With DFT-r2SCAN, we obtain for nitrogen-site carbon (CN) in c-boron nitride (q = -1) a C displacement from the ideal lattice site of 0.00 Å.
Calculations on phosphorus-site carbon (CP) in zincblende boron phosphide [F-43m, cubic] (q = -1) with DFT-r2SCAN yield a C displacement from the ideal lattice site of 0.00 Å.
With DFT-r2SCAN, we obtain for C on O's site in bixbyite In2O3 [Ia-3] (charge -1, 1 unpaired electron) a C displacement from the ideal lattice site of 0.13 Å.